Within PBEsol on r2SCAN geometries, Si in solid solution in titanium carbide (No. 225) (element-rich limits at μi = μi(pure element) or where a vacancy formation energy reaches zero, other compounds neglected) (remark: the same calculation in r2SCAN missed its lab check; this route is in doubt) is found to have an equilibrium activation energy of diffusion by Ti vacancies, from its most stable site (Ti-rich) of 9.24 eV and an equilibrium activation energy of diffusion by Ti vacancies, from its most stable site (C-rich) of 8.09 eV.